WP (space group Fm-3m) by PET-OMat-S (machine-learned potential) -> energy relative to the WC type structure 765.9 meV/atom
molybdenum phosphide (MoP) (space group P63/mmc, no. 194), initial structure: NiAs type by WC (remark: doubtful: it includes the strain energy of another functional's geometry) -> energy relative to the WC type structure 54.90 meV/atom
delta′-niobium nitride by r2SCAN+SOC (remark: doubtful: it includes the strain energy of another functional's geometry) -> energy relative to the WC type structure 22.77 meV/atom